First-principles data

With r2SCAN+SOC, we obtain for Fr2CsScF6 (#87) (remark: doubtful: the cell and its end members may not have kept one structure) a Fr3ScF6–Cs3ScF6 mixing energy (I4/m endmembers as reference) of -7.904 meV atom⁻¹.